First-principles data

cleavage of CO2* into CO* and O* on Rh(211) with 9.4 CO per nm² preadsorbed, 1.07 nm² cell by rev-vdW-DF2 => TS C···O distance (bond cleavage) 1.86 Å, magnitude of the imaginary vibrational wavenumber at the saddle point, slab kept rigid 351 cm-1, transition-state net Bader charge of the adsorbate -0.69 e, ZPVE correction to the forward barrier height -0.06 eV